We ran r²SCAN on Fe₄Co₃Rh (P4/mmm, #123) and found that its bulk modulus B_0 is 200 GPa.
We ran r²SCAN+rVV10 on C11H7ClN4O (P-1) and found that its bulk modulus B_0 is 15 GPa.
When BaSiN2 (Cmce) is calculated with r²SCAN, the bulk modulus B_0 is 103 GPa.
When K2AgSb (Cmcm) is calculated with r²SCAN+rVV10, the bulk modulus B_0 is 21 GPa.
We ran r²SCAN+rVV10 on C₁₀H₁₆CdN₆NiO₂ (C2/c, #15) and found that its bulk modulus B_0 is 18 GPa.
When Sc₄MgRu₅ (P4/mmm, #123) is calculated with r²SCAN, the bulk modulus B_0 is 145 GPa.
When CuMnInSe₃ (Cm, #8) is calculated with r²SCAN+rVV10, the bulk modulus B_0 is 60 GPa.
We ran r²SCAN on MoFe₅ (F4̄3m, #216) and found that its bulk modulus B_0 is 153 GPa.